First-principles data

[r2SCAN+U] FeGaIrO6 (P-31c): number of electrons in occupied 5d states per Ir atom = 6.1, centroid of the occupied Ir 5d PDOS (E_VBM = 0) = -4.92 eV, number of electrons in occupied 2p states per O atom = 4.9, centroid of the occupied O 2p PDOS (E_VBM = 0) = -3.46 eV
[DFT-r2SCAN] AcV3O9 (C222_1): number of electrons in occupied 2p states per O atom = 4.7, centroid of the occupied O 2p PDOS (E_VBM = 0) = -2.11 eV
[r2SCAN+U] ordered Sr0.75Ca0.25CuO2 (Pmmm): number of electrons in occupied 3d states per Cu atom = 9.3, centroid of the occupied Cu 3d PDOS (E_VBM = 0) = -4.24 eV, number of electrons in occupied 2p states per O atom = 5.3, centroid of the occupied O 2p PDOS (E_VBM = 0) = -2.48 eV
[DFT-r2SCAN] MgZnGeO4 (Imma): number of electrons in occupied 2p states per O atom = 5.2, centroid of the occupied O 2p PDOS (E_VBM = 0) = -2.84 eV
[r2SCAN+rVV10] ordered W0.75Mo0.25Se1.5S0.5 (P3m1): number of electrons in occupied 3p states per S atom = 4.3, centroid of the occupied S 3p PDOS (E_VBM = 0) = -4.40 eV
[DFT-r2SCAN] Hf2MoZn2 (Cmmm): number of electrons in occupied 5d states per Hf atom = 3.2, E_F-referenced center of mass of the occupied Hf 5d partial DOS = -1.88 eV, number of electrons in occupied 4d states per Mo atom = 5.5, E_F-referenced center of mass of the occupied Mo 4d partial DOS = -1.57 eV, number of electrons in occupied 3d states per Zn atom = 9.9, E_F-referenced center of mass of the occupied Zn 3d partial DOS = -7.42 eV
[DFT-r2SCAN] Zr4C2SbTe (P-6m2): number of electrons in occupied 4d states per Zr atom = 3.0, number of electrons in occupied 2p states per C atom = 3.3, E_F-referenced center of mass of the occupied C 2p partial DOS = -3.25 eV, number of electrons in occupied 5s states per Sb atom = 1.6, E_F-referenced center of mass of the occupied Sb 5s partial DOS = -9.74 eV, number of electrons in occupied 5p states per Sb atom = 3.6
[DFT-r2SCAN] Zr2Au2In (P4/mbm): number of electrons in occupied 4d states per Zr atom = 3.1, E_F-referenced center of mass of the occupied Zr 4d partial DOS = -2.47 eV, number of electrons in occupied 5d states per Au atom = 9.5, E_F-referenced center of mass of the occupied Au 5d partial DOS = -5.70 eV, number of electrons in occupied 5s states per In atom = 1.2, E_F-referenced center of mass of the occupied In 5s partial DOS = -6.25 eV
[DFT-r2SCAN] ScRuPdZn (Pmmm): number of electrons in occupied 3d states per Zn atom = 10, E_F-referenced center of mass of the occupied Zn 3d partial DOS = -6.93 eV
[DFT-r2SCAN] LiMgPtGe (F-43m): number of electrons in occupied 5d states per Pt atom = 9.2, E_F-referenced center of mass of the occupied Pt 5d partial DOS = -3.69 eV, number of electrons in occupied 4s states per Ge atom = 1.6, E_F-referenced center of mass of the occupied Ge 4s partial DOS = -9.10 eV, number of electrons in occupied 4p states per Ge atom = 3.6, E_F-referenced center of mass of the occupied Ge 4p partial DOS = -3.51 eV
[DFT-r2SCAN] NaSr3OsO6 (R-3c): number of electrons in occupied 5d states per Os atom = 5.3, centroid of the occupied Os 5d PDOS (E_VBM = 0) = -4.22 eV, number of electrons in occupied 2p states per O atom = 5.2, centroid of the occupied O 2p PDOS (E_VBM = 0) = -3.02 eV
[r2SCAN+rVV10] Y4BTe3 (Cmmm): number of electrons in occupied 4d states per Y atom = 2.0, E_F-referenced center of mass of the occupied Y 4d partial DOS = -2.82 eV, number of electrons in occupied 2p states per B atom = 2.7, E_F-referenced center of mass of the occupied B 2p partial DOS = -1.17 eV, number of electrons in occupied 5s states per Te atom = 1.6, E_F-referenced center of mass of the occupied Te 5s partial DOS = -12.23 eV